Simulation summary

DFT-r2SCAN predicts that MgNi₄O₆(130) surface in Cmcm has an electron work function of 4.8 eV.
DFT-r2SCAN gives InRh₂Y₂(301) surface in P4/mbm an electron work function of 3.5 eV.
DFT-r2SCAN predicts that AuCdSr(101) surface in Pnma has an electron work function of 2.7 eV.
DFT-PBEsol predicts that BaMg₄Si₃(102) surface in P4/mmm has an electron work function of 3.5 eV.